According to DFT (r2SCAN), K4LaPu3O12 [I4/mmm] has a formation energy per atom of -2.73 eV per atom.

According to DFT (r2SCAN), CaZn2Al4 [Cmmm] has a formation energy per atom of -0.20 eV per atom.

At the DFT (r2SCAN) level, BiCu2O3 [P21/c] shows a formation energy per atom of -0.83 eV per atom.

According to DFT (r2SCAN), YBi2SbO8 [Cmmm] has a formation energy per atom of -1.76 eV per atom.

At the DFT (r2SCAN) level, Y3N2S [P-3m1] shows a formation energy per atom of -2.06 eV per atom.

At the DFT (r2SCAN) level, ZrRu6Al5 [Immm] shows a formation energy per atom of -0.72 eV per atom.

At the DFT (r2SCAN) level, Zr3Rh [P4/mmm] shows a formation energy per atom of -0.42 eV per atom.

According to DFT (r2SCAN), Sc5Si2Bi2 [Cmce] has a formation energy per atom of -0.85 eV per atom.